Calculated properties

N-for-O substitution in the near-interface region of an a-Al2O3/bixbyite In2O3(001) stack, located in bixbyite-type In2O3 at a distance of 7.2 Å from interface 1 by TASK (remark: one site in one model; a metastable level in HSE06; the same calculation in HSE06 missed its lab check) => transition level above valence band of bixbyite In2O3 (+2/+1) 0.89 eV, transition level above valence band of bixbyite In2O3 (+1/0) 0.48 eV